Simulation summary

otherwise clean Si(001)-2×1 with one P atom in the nearest top site of the same kind that isn't bonded to the site, reaction SiH2* → SiH* + H* (decomposition of an adsorbed fragment; the group's H moves to a surface Si atom that is bonded to its site) bridging neighbouring atoms of two dimers in one row (Si and Si), surface cell area 2.36 nm² | rev-vdW-DF2//r2SCAN+rVV10 (remark: r2SCAN+rVV10 missed its lab check on barriers; a structure isn't fully relaxed) | reverse barrier: 0.75 eV
bare GaN(000-1)-2×2 surface with Ga adatoms, reaction In(CH3)3(g) → In(CH3)2* + CH3* (dissociative adsorption; In(CH3)2 goes to the N rest atom and CH3 to the Ga adatom) at an adatom and the nearest rest atom (bare Ga and bare N), surface cell area 1.05 nm² | rev-vdW-DF2//r2SCAN+rVV10 (remark: not checked against measurements) | reactant adsorption energy (negative if bound): -1.94 eV | product energy referenced to the separated reactants: -3.23 eV
ferroelectric orthorhombic HfO2, interstitial Fe (Fe_i) diffusion, path: the lowest for long-range travel along one line, charge +3 | HSE06 hybrid DFT (remark: a change of spin could lower the barrier; a rival form or path lies close; the supercell may bias an open shell's anisotropy; not checked against measurements) | biaxial strain sensitivity of the activation energy for migration, (001) plane, tension positive: 82 meV/% | change in migration barrier per unit tensile strain, uniaxial stress along [100]: 74 meV/%
Ge-I, Al_Ge center, 1×10²⁰ cm⁻³ of defects in the -1 charge state, neglecting phonon-carrier scattering | PBEsol (partly with r2SCAN force constants) + T-matrix and Boltzmann transport (remark: the same calculation in r2SCAN missed its lab check on dopants that give free carriers; the host's gap nearly or wholly closes in this functional) | average phonon-defect relaxation rate 1/τ at 0.5 THz, mass mismatch only: 0.0054 ns⁻¹ | average phonon-defect relaxation rate 1/τ at 1 THz, mass mismatch only: 0.093 ns⁻¹ | average phonon-defect relaxation rate 1/τ at 1.5 THz, mass mismatch only: 0.66 ns⁻¹ | average phonon-defect relaxation rate 1/τ at 2 THz, mass mismatch only: 4.2 ns⁻¹ | average phonon-defect relaxation rate 1/τ at 3 THz, mass mismatch only: 19 ns⁻¹ | average phonon-defect relaxation rate 1/τ at 4 THz, mass mismatch only: 4.3 ns⁻¹
gaseous OsH2⁻, quartet, anion of: osmium dihydride | ωB97M-V//ωB97X-D3(BJ) | E_elec(S = 1/2) − E_elec(S = 3/2): 0.58 eV
Lu-doped wurtzite GaN with Lu on 33.3% of cation sites, (0001) layer biaxially strained by +1%, one Ga32Lu16N48 quasirandom cell, no configurational averaging | r2SCAN+rVV10 | mean Born effective charge of Ga, ⊥ c: 2.73 e | mean Z*∥(Ga), parallel to c: 2.81 e | mean Born effective charge of Lu, ⊥ c: 2.83 e | mean Z*∥(Lu), parallel to c: 3.25 e | mean Born effective charge of N, ⊥ c: -2.77 e | mean Z*∥(N), parallel to c: -2.95 e
an isolated pair of neutral Sr and I atoms, lowest electronic state found, relative to the separate atoms | scalar-relativistic Hartree-Fock (remark: not checked against measurements) | E_int at R = 0.35 Å: 8012.4 eV | E_int at R = 0.4 Å: 5510.7 eV | E_int at R = 0.45 Å: 3931.3 eV | E_int at R = 0.5 Å: 2911.3 eV | E_int at R = 0.6 Å: 1703.9 eV | E_int at R = 0.7 Å: 1022.5 eV
Mo(110), with half a layer of O in threefold hollows (2×1), C atom (in C3H7Cl2Si; bonded to 2 H, C and Si) of reacted Si(nPr)Cl3 (split into C3H7Cl2Si (on O) and Cl (on Mo)), coverage 0.89 per nm² | r2SCAN ΔSCF on r2SCAN+rVV10 geometries (remark: its lab check passed, but had no case like this; other products may be lower) | C 1s core-level binding energy (CLBE, Fermi-level reference, aligned to one measured peak): 284.48 eV
clean (110) surface of RuAl, Zn atom (in C2H5Zn; bonded to C, and to 2 Ru of the surface) of reacted ZnEt2 (split into C2H5Zn (on Ru) and C2H5 (on Ru)), adsorption density 1.00 nm⁻² | r2SCAN ΔSCF on r2SCAN+rVV10 geometries (remark: not checked against measurements; other products may be lower) | core-level Zn 2p3/2 binding-energy shift (relative to Zn bonded to 2 C in gaseous ZnEt2, after adding the adsorbate-free surface's work function): -2.84 eV | initial-state part of the Zn 2p3/2 shift (relative to Zn bonded to 2 C in gaseous ZnEt2, after adding the adsorbate-free surface's work function): 0.48 eV | final-state (screening) part of the Zn 2p3/2 shift (relative to Zn bonded to 2 C in gaseous ZnEt2, after adding the adsorbate-free surface's work function): -3.32 eV
acidic Si–N hydrolysis (cluster: Si(CH3)2(NH2)-NHSiH3, model for: SiCN, etchant: aq. H3O⁺), 3 extra explicit H2O, [etchant] = 1 M, associative pathway | r2SCAN-D4/SMD//B3LYP-D4 (remark: this method missed its lab check) | free energy of the pre-reaction complex with respect to the isolated reactants at 25 °C: -25.3 kJ/mol | G(TS1) − ΣG(isolated reactants) at 25 °C (Si–O bond formation and 2 H transfers): 10.0 kJ/mol | relative free energy ΔG of the adduct IM1 at 25 °C (separated reactants taken as zero): 3.9 kJ/mol | G_rel of the 2nd TS (H transfer, 25 °C, reference: reactants at infinite separation): 5.3 kJ/mol | relative Gibbs energy of the adduct INT2 (25 °C, separated reactants as zero): -42.2 kJ/mol | Gibbs energy ΔG of the Si–N bond-breaking transition state TS3 at 25 °C referenced to infinitely separated reactants: -31.2 kJ/mol
gas-phase dissociative ionization e⁻ + WCl5(SMe) → WCl4(SMe)⁺ + Cl + 2 e⁻ | ωB97M-V//ωB97X-D3(BJ) (remark: not checked against measurements) | thermodynamic energy threshold E_thr at 0 K: 10.05 eV
a regular O atom near the interface of amorphous Al2O3 on ZnO(11-20), 2.1 Å into the amorphous Al2O3 from interface 1, total charge +1, reaction: O-H → H on another O, sought towards the channel's middle | HSE06 + transition-state theory with a kT/h prefactor (remark: one path at one site in one model; the bonds that change differ from those named; not checked against measurements) | log10 kf (kf in s⁻¹, ZPE-corrected) at 125 °C: -5.8 | log10 kf (kf in s⁻¹, ZPE-corrected) at 400 °C: 2.1 | log10 k_−1 (k_−1 in s⁻¹, reverse step, ZPE-corrected) at 125 °C: -6.8 | log10 k_−1 (k_−1 in s⁻¹, reverse step, ZPE-corrected) at 400 °C: 1.5
gaseous HfCpH3, name: (cyclopentadienyl)trihydridohafnium | ωB97M-V without VV10//ωB97X-D3(BJ) (remark: not checked against measurements) | α_iso (static, electronic): 14.3 Å3
Al substituting for Mo at the (114)[1-10] symmetric tilt grain boundary in C11b MoSi2, one solute atom per 0.81 nm² | r2SCAN meta-GGA (remark: not checked against measurements) | minimum segregation energy over all sites, relative to a substitutional site in bulk MoSi2 (negative if bound): -1.80 eV
diamond cubic Si (Fd-3m), interstitial Pt, in its lowest form at each charge | r2SCAN meta-GGA | relaxation volume (charge state +1, electron reservoir at the VBM): 15.0 Å3 | charge-state +1 relaxation volume, Fermi level pinned to the conduction band edge: 12.2 Å3 | min. slope of formation energy vs. (001) biaxial tensile strain across orientational variants of the defect, q = +1, EF = VBM: -130 meV/% | maximum dE_f/dε over defect orientations for biaxial tensile strain in the (001) plane, q = +1, EF at the VBM: -84 meV/% | dE_f/dε for uniaxial stress ∥ [110] (ε > 0 in tension, q = +1, EF = E_VBM, min. over orientations): -68 meV/% | formation energy change per unit tensile strain under [110] uniaxial stress, highest value over orientations, q = +1, EF at the valence band maximum: -17 meV/%
fcc Co(100) | RPBE | d-band centroid of outermost-layer Co measured from the Fermi level: -1.45 eV
clean Si(001)-2×1, reaction SnCl2(g) → SnCl2* (addition to dangling bonds; the Sn atom bridges the two sites) at neighbouring atoms of two dimers in one row (bare Ge and bare Ge), 2.36 nm² cell | rev-vdW-DF2//r2SCAN+rVV10 (remark: not checked against measurements; one of the step's bonds has already formed) | reactant adsorption energy (negative if bound): -2.12 eV
amorphous InGaZnO4, O atom (bonded to 1 In, 1 Ga and 1 Zn; 2.67 Å from the defect) at an O vacancy holding one H (charge -1; as H on metal; the missing O was bonded to 1 In, 1 Ga and 2 Zn; nearest metals Zn at 1.9 Å, Zn at 2.1 Å, In at 2.7 Å, Ga at 2.7 Å and Zn at 3.1 Å) | r2SCAN meta-GGA (remark: such values missed their lab check; a learned potential made the glass; metals trap two of the electrons, and in HSE06 such forms are almost never as stable as charge +1) | ¹⁷O NMR quadrupolar coupling parameter C_Q: 4.96 MHz | ηQ: 0.08
cubic Ag (Fm-3m), Mg_Ag at the ISF on the (111) plane | RPBE on rescaled r2SCAN geometries (VASP) (remark: not checked against measurements) | E_seg at the site nearest the fault plane, negative for binding: -0.008 eV
neutral Ge–Si bond hydrolysis in Ge(SiH3)2F–SiH3 (SiGe cluster model) in water, model with 3 extra explicit waters, reacting associatively in pure water | PBE0-D3(BJ)/SMD//B3LYP-D4 (remark: this method missed its lab check; a structure keeps a stray imaginary mode) | free energy ΔG of the reaction intermediate referenced to infinitely separated reactants (adduct, 25 °C): 20.0 kJ/mol
cleavage of the Si-N bond in Si(NH2)3-NHSiH3 (Si3N4 cluster model) by aqueous HF in the presence of H3PO4, associative mechanism, 3 additional explicit waters, preformed etchant complex at 1 mol/L | ωB97M-V/C-PCM//B3LYP-D4 (remark: this method missed its lab check; probably overstates the barrier, as another protonated group would leave first; ωB97M-V's Si-N barriers are far below those from measured etch rates) | free energy of activation ΔG_act (25 °C, max. rise from reactants or any prior minimum, even off-path): 106.1 kJ/mol | log10 of the pseudo-first-order Eyring rate constant per bond in s⁻¹ at 25 °C and 1 mol/L preassociated etchant: -5.8
H2S precursor or reactant on an unpassivated monoclinic WO3(001) surface, associative (non-dissociative) adsorption at 0.92 nm⁻² | r2SCAN+rVV10 | Bader charge on the adsorbate (net, positive for electron loss): 0.13 e | change in vacuum level on adsorption: -0.33 eV
bare monoclinic ZrO2(-111), F atom (bonded to 2 Zr of the surface) of reacted XeF2 (split into Xe (on Zr) and 2 × F (on Zr)), coverage 0.75 per nm² | r2SCAN+rVV10 (remark: other products may be lower) | shortest F–Zr_surf bond distance: 2.02 Å | longest F–Zr(surf) bond length: 2.40 Å | height above the topmost non-hydrogen atom of the adsorbate-free surface: 0.2 Å
InAl7N8 (Cm), Sn on In's site, an ordered alloy | r2SCAN meta-GGA (remark: this charge state isn't settled) | d_min(Sn–N), q = 0: 2.09 Å | Sn dopant offset from the lattice site at q = 0: 0.12 Å